crystal & case & functional & remark & isotropic hyperfine coupling A_iso of the ⁷³Ge nucleus [MHz] & ⁷³Ge axial hyperfine parameter b (defined by A∥ = a + 2b) [MHz] \\
\hline
Ge & point defect Fe_{i}, at the measured lattice, charge +1, spin 3/2, about C3v symmetry, nucleus: Ge with 4 Ge at 2.44 to 2.45 Å, 4.73 Å from the atom with the most spin, mean of 3 alike & DD-PBE0 on HSE06 geometries & the isotropic part lacks core polarization & -1.32 & -0.12 \\